First-principles data

[r2SCAN] PbYZr (P4/nmm, no. 129): shear modulus = 36 GPa, Young's modulus = 94 GPa
[r2SCAN+rVV10] Ga2SiTe (P-4m2): shear modulus = 36 GPa, Young's modulus = 90 GPa
[r2SCAN] As3Dy4S (I4/mmm, no. 139): shear modulus = 62 GPa, Young's modulus = 151 GPa
[r2SCAN] Ni2PrSi2 (I4/mmm, no. 139): shear modulus = 74 GPa, Young's modulus = 187 GPa
[r2SCAN] Cu2O2Sr (I4_1/amd, no. 141): shear modulus = 29 GPa, Young's modulus = 79 GPa
[r2SCAN] α-Cu2O7V2: shear modulus = 30 GPa, Young's modulus = 81 GPa
[r2SCAN+rVV10] La3OZn (Cmcm, no. 63): shear modulus = 26 GPa, Young's modulus = 69 GPa
[r2SCAN] Ba3Ga2O6 (C2/c): shear modulus = 37 GPa, Young's modulus = 95 GPa